Simulation summary

crystal & space group & system & theory & remark & defect formation energy [eV] \\
\hline
Sr2Ag2ZrS5 (strontium silver zirconium sulfide) & C2/m & neutral V_Ag defect, 30-atom host supercell, chemical potentials taken from the elemental phases & rev-vdW-DF2 & - & 0.73 \\
SnGe3S2Se2 & R3m & neutral Sn_Ge defect (site 2 of 3), 32-atom host supercell, chemical potentials taken from the elemental phases & PET-MAD-S 1.6 (machine-learned potential) & doubtful: it relaxed to a cell whose proportions differ from the given one's by over 8% & -0.37 \\
potassium niobium oxide (KNbO3) & Amm2 & neutral Nb_K defect, 30-atom host supercell, chemical potentials taken from the elemental phases & DFT-PBEsol & - & 2.95 \\
intermetallic TaCuAl6 & P4/mmm & neutral V_Al defect (next to 8 Al, 2 Cu and 2 Ta), 32-atom host supercell, chemical potentials taken from the elemental phases & DFT (r2SCAN) & - & 0.57 \\
ordered Sc0.625Al0.375N & P4mm & neutral Al_Sc defect (site 1 of 4), 32-atom host supercell, chemical potentials taken from the elemental phases & DFT (r2SCAN) & - & 2.12 \\
Au4In3Sn2Sb & P3m1 & neutral Sn vacancy (4-fold site), 30-atom cell, from the pure elements & DFT-PBEsol & - & 0.96 \\
intermetallic Pd7Au2 & P-31m & neutral Pd_Au defect, in the gold-rich limit, using a cell of 27 atoms & vdW-DF3-opt2 & doubtful: it includes the strain energy of another functional's geometry & 0.14 \\
Zr2Ti3C5 & R-3m & neutral Ti vacancy (site 2 of 2), 40-atom cell, from the pure elements & SOGGA & doubtful: it includes the strain energy of another functional's geometry & 9.66 \\
intermetallic SrPd2Ga3 & P6/mmm & neutral V_Ga defect, 36-atom host supercell, chemical potentials taken from the elemental phases & DFT (r2SCAN) & - & 1.29 \\
In8P3As5 & P3m1 & neutral As vacancy (site 4 of 5), 48-atom cell, from the pure elements & DFT-PBEsol & doubtful & 2.21 \\
intermetallic Hf3VFe8 & R3m & neutral vanadium antisite on the Hf site (next to 12 Fe, 1 Hf and 3 V), 36-atom host supercell, chemical potentials taken from the elemental phases & DFT (r2SCAN) & doubtful & 1.36 \\
Sr2PtH4 (strontium platinum hydride) & I4/mmm & neutral V_H defect (1-fold site), 35-atom host supercell, chemical potentials taken from the elemental phases & PET-OMat-S (machine-learned potential) & - & 1.56 \\
BaYCo4P4 (barium yttrium cobalt phosphide) & P4/mmm & neutral V_Y defect, 40-atom host supercell, chemical potentials taken from the elemental phases & hybrid DFT (HSE06) & doubtful: it includes the strain energy of another functional's geometry & 1.77 \\
intermetallic BaZn3Ga4 & P4/mmm & neutral V_Ba defect, 32-atom host supercell, chemical potentials taken from the elemental phases & SG4 & doubtful: it includes the strain energy of another functional's geometry & 3.65 \\
LiO & P-6m2 & neutral O vacancy, 48-atom cell, O-rich & SevenNet-0 (machine-learned potential) & doubtful: the cell, or its vacuum, may be too small for this result & -0.37 \\
intermetallic Sc2IrPt & Cmmm & neutral V_Ir defect, 32-atom host supercell, chemical potentials taken from the elemental phases & DFT-PBEsol & - & 1.62 \\